First-principles data

Formula; Space group; System; expt.; Method; Remark; Result
GaAlN2; P3m1; O substituting for N (next to 1 Al and 3 Ga), 1 in 18; -; SevenNet-0 (machine-learned potential); -; substitution energy -2.04 eV
Cu2Sb-type MnAlGe (001) surface; #129; 11.7 Å film; -; PBEsol; -; "density of states within about 0.2 eV of the Fermi level 0.562 states/eV per atom; spin polarisation near the Fermi level -9.59 %; largest spin moment on one atom 2.025 μB"
orthorhombic Ti-Mn-Sn compound TiMn2Sn (100) surface; #40; 4.4 Å film; -; PBEsol; doubtful; "density of states within about 0.2 eV of the Fermi level 1.090 states/eV per atom; spin polarisation near the Fermi level -28.42 %; largest spin moment on one atom 2.679 μB"
corundum-type Ga2O3 (0001) surface; -; 6.7 Å film; Ga2O3 (C2/m): electron affinity = 4 eV (approximate); HSE06@PBE; -; electron affinity 3.63 eV
anatase HfO2; I41/amd; (001) surface, 10.5 Å film; -; PBEsol; -; "mean distance to the nearest neighbour 2.057 Å; distance between the film's outermost nuclei 8.867 Å; shortest distance between two atoms 2.050 Å"
CaF2-type NiSi2 (111) surface; -; 6.2 Å film; NiSi2 (Fm-3m): work function = 5.03 eV; PBEsol; -; work function 4.54 eV
rhombohedral yttrium cobalt oxide YCoO3; #167; -; -; PBE; -; bulk modulus 198 GPa
tetragonal W-Ag compound W4Ag (110) surface; #139; 6.8 Å film; -; LDA; -; work function 5.00 eV